First-principles data

At the PET-OMat-S (machine-learned potential) level, monoclinic AuAg$_{2}$S$_{2}$ (space group C2/m, monoclinic) (remark: doubtful: it relaxed to a cell whose proportions differ from the given one's by over 8%) shows an enthalpy of formation of 0.0 eV atom⁻¹. According to r2SCAN-L, tetragonal CdZn$_{3}$O$_{4}$ (space group P$\bar{4}$m2, tetragonal) has a mean atomic volume of 13 A^3/atom.